DFT results

orthorhombic AcTe$_3$ (Cmcm) | r2SCAN+D4 | theoretical E$_g$: 0.0 eV
orthorhombic ordered Mg$_{0.5}$Zn$_{0.5}$GaAlTeSe$_3$ (Cmm2) | HSE06 | theoretical E$_g$: 1.4 eV
GaAlS3 (P3c1) | HSE06 | theoretical E$_g$: 3.2 eV
triclinic Ba$_8$Sr$_8$Ca$_7$GdTaMo$_7$O$_{48}$ (P1) | HSE06 | theoretical E$_g$: 3.5 eV